First-principles data

According to r2SCAN+SOC, Sr2OTe in Cmcm has a spin splitting of the valence band of 0.00 meV, a spin-splitting coefficient αVB of 0.00 eV Å, a spin-orbit-induced spin splitting in the conduction band of 0.00 meV and a SOC-induced spin-splitting parameter α (conduction band) of 0.00 eV Å. According to HSE06, CaLi2P2O7 in R32 has a calculated band gap Eg of 6.93 eV.